| formula | symmetry | system | functional | remark | result |
|---|---|---|---|---|---|
| Co4Zn | I4/m | at 12 GPa | LDA | - | near-Fermi-level density of states (DOS, window half-width ≈ 0.2 eV) 1.279 states/eV per atom; electron spin polarization in an energy window around E_F -63.89 %; largest atomic spin magnetic moment 1.355 μB |
| Cu2NiSiS4 | I-42m, No. 121 | - | rMS-RPBEl | not the ground state | near-Fermi-level density of states (DOS, window half-width ≈ 0.2 eV) 0.541 states/eV per atom; electron spin polarization in an energy window around E_F -32.90 %; largest atomic spin magnetic moment 1.093 μB |
| FeB-type TiSi | - | - | HSE06 | - | near-Fermi-level density of states (DOS, window half-width ≈ 0.2 eV) 0.179 states/eV per atom |
| Nb5Pd | Cmmm, No. 65 | - | r²SCAN | - | near-Fermi-level density of states (DOS, window half-width ≈ 0.2 eV) 0.826 states/eV per atom |
| In4C3 | R-3m, No. 166 | - | r²SCAN | - | near-Fermi-level density of states (DOS, window half-width ≈ 0.2 eV) 0.025 states/eV per atom |
| CaNiS2 | Cmcm, No. 63 | - | GGA-PBEsol | - | near-Fermi-level density of states (DOS, window half-width ≈ 0.2 eV) 0.467 states/eV per atom |
| MgIrNi2C | P4/mmm | - | AM05 | - | near-Fermi-level density of states (DOS, window half-width ≈ 0.2 eV) 0.568 states/eV per atom |
| Cu3AsTe4 | I-42m, No. 121 | -2% axial strain in the [100] direction | HISS | - | near-Fermi-level density of states (DOS, window half-width ≈ 0.2 eV) 0.090 states/eV per atom |
| ordered Hf2In0.5Ga0.5 | C2/m, No. 12 | - | GGA-PBEsol | - | near-Fermi-level density of states (DOS, window half-width ≈ 0.2 eV) 0.598 states/eV per atom |
| Zr3Mg2 | R-3m, No. 166 | - | GGA-PBEsol | - | near-Fermi-level density of states (DOS, window half-width ≈ 0.2 eV) 1.367 states/eV per atom; isotropic shear modulus μ (Hill approximation) 22.19 GPa; aggregate Young's modulus Y (VRH) 60.82 GPa; elastic tensor component C11 122.7 GPa; elastic tensor component C12 67.45 GPa; elastic tensor component C13 44.42 GPa |
| LaIr2 | Fd-3m | - | r²SCAN | - | near-Fermi-level density of states (DOS, window half-width ≈ 0.2 eV) 0.493 states/eV per atom |
| ZrPd3 | I4/mmm | on the lattice of TaPd3 | GGA-PBEsol | - | near-Fermi-level density of states (DOS, window half-width ≈ 0.2 eV) 0.388 states/eV per atom; ⟨v_F⟩ 4.711 10⁵ m/s; Drude plasma energy ħω_p averaged over directions 4.402 eV; ab-plane unscreened plasma frequency 4.353 eV; Drude plasma energy ħω_p along the c axis 4.499 eV; direction-averaged ρλ 15.20 10⁻¹⁶ Ω m² |
| Sc2FeCuCo4C2 | I4/mmm, No. 139 | at 8 GPa | WC | - | near-Fermi-level density of states (DOS, window half-width ≈ 0.2 eV) 0.582 states/eV per atom |
| CaTiCu2Ge | I-4m2, No. 119 | - | HSE06 | - | near-Fermi-level density of states (DOS, window half-width ≈ 0.2 eV) 0.309 states/eV per atom; isotropic shear modulus μ (Hill approximation) 39.83 GPa; aggregate Young's modulus Y (VRH) 103.1 GPa; elastic tensor component C11 126.9 GPa; elastic tensor component C12 75.00 GPa; elastic tensor component C13 57.85 GPa |
| Sc2ZrAuCu2Al3 | Amm2 | - | HSE06 | - | near-Fermi-level density of states (DOS, window half-width ≈ 0.2 eV) 0.484 states/eV per atom |
| MnCo2Zn4 | R-3m, No. 166 | - | HSE06 | - | near-Fermi-level density of states (DOS, window half-width ≈ 0.2 eV) 0.232 states/eV per atom; electron spin polarization in an energy window around E_F -8.92 %; largest atomic spin magnetic moment 4.147 μB |
| CoNi2Ga | P4/mmm, No. 123 | -2% axial strain in the [001] direction | r²SCAN | - | near-Fermi-level density of states (DOS, window half-width ≈ 0.2 eV) 0.595 states/eV per atom; ⟨v_F⟩ 2.853 10⁵ m/s; electron spin polarization in an energy window around E_F -63.38 %; largest atomic spin magnetic moment 1.795 μB; energy difference ΔE with respect to the unstrained lattice 1.933 meV atom⁻¹; tension-positive uniaxial stress -2.640 GPa |
| LaCuSi | P63/mmc, No. 194 | - | WC | - | near-Fermi-level density of states (DOS, window half-width ≈ 0.2 eV) 0.537 states/eV per atom |
| ordered MoGe0.5Si1.5 | C2, No. 5 | at the lattice parameters of Ti2GeSi3 | r2SCAN+rVV10 | - | near-Fermi-level density of states (DOS, window half-width ≈ 0.2 eV) 0.111 states/eV per atom |
| ordered W0.5Mo0.5Pt | P4/mmm, No. 123 | at the lattice parameters of WMoRh2 | r²SCAN | - | near-Fermi-level density of states (DOS, window half-width ≈ 0.2 eV) 0.891 states/eV per atom |
| LaAg2Sn2 | I4/mmm, No. 139 | - | r2SCAN+SOC | - | near-Fermi-level density of states (DOS, window half-width ≈ 0.2 eV) 0.255 states/eV per atom |
| TaIrAl | Imma | - | optPBE-vdW | - | near-Fermi-level density of states (DOS, window half-width ≈ 0.2 eV) 0.912 states/eV per atom |
| SrCaIr4Ge4 | Cmmm, No. 65 | - | BEEF-vdW | - | near-Fermi-level density of states (DOS, window half-width ≈ 0.2 eV) 0.279 states/eV per atom |
| Cu5Ge | Cmmm, No. 65 | - | LDA | - | near-Fermi-level density of states (DOS, window half-width ≈ 0.2 eV) 0.307 states/eV per atom |